Simulation summary

Formula & Space group & System & Functional & Remark & ΔE_sub [eV] \\
\hline
cubic BAs & - & P(B) defect, 1 in 27 & DFT (PBEsol) & doubtful & 3.03 \\
thortveitite-type Sc2Ge2O7 & - & As(Ge) defect, 1 in 8 & DFT (PBEsol) & doubtful: two programs disagree under PBEsol & 2.78 \\
ScCuOS & R-3m & N substituting for O, 1 in 8 & r²SCAN+D3(BJ)-ATM & - & 3.94 \\
Mg2BiVO6 & Cmcm & Se substituting for O (4-fold site), 1 in 24 & DFT (PBEsol) & - & 3.97 \\
TiMo3S2Te6 & Pm & Fe(Mo) defect (next to 2 S and 4 Te), 1 in 6 & SevenNet-0 (machine-learned potential) & doubtful: it includes the strain energy of another functional's geometry & 1.28 \\
Ti2Pd3 & C2/m & Ag(Ti) defect, 1 in 12 & DFT (PBEsol) & - & 0.96 \\
GeSi2C3 & Cm & B(Si) defect (3-fold site), 1 in 12 & DFT (PBEsol) & - & 0.96 \\
GaAl5PAs5 & Pmm2 & Ge(P) defect, 1 in 4 & hybrid DFT (HSE06) & - & 2.31 \\
Hg5ZnS3Se3 & P3m1 & Sb(S) defect (site 3 of 3), 1 in 9 & DFT (r2SCAN) & - & 1.92 \\
UOs2Si2 & Fmmm & Sb(Si) defect, 1 in 16 & SevenNet-0 (machine-learned potential) & - & 1.70 \\
2H-WS2 & - & Pb(W) defect, 1 in 8 & HSE06+D3(BJ) & doubtful: it includes the strain energy of another functional's geometry & 7.63 \\
Hf7TiC8 & C2/m & Nb(Hf) defect (site 4 of 4), 1 in 14 & r²SCAN+SOC & doubtful: it includes the strain energy of another functional's geometry & 0.57 \\
L12 TaIr3 & - & Rh(Ir) defect, 1 in 24 & MS-PBEl & doubtful: it includes the strain energy of another functional's geometry & 0.03 \\
MnGaGe & P4/nmm & Cr substituting for Mn, 1 in 8 & PET-OMat-S (machine-learned potential) & - & 0.25 \\
TaCo2Al & Fm-3m & La substituting for Ta, 1 in 8 & PET-OMat-S (machine-learned potential) & - & 1.89 \\
MgNbGa2 & P4/mmm & Cd(Mg) defect, 1 in 8 & SOGGA & doubtful: it includes the strain energy of another functional's geometry & 0.40 \\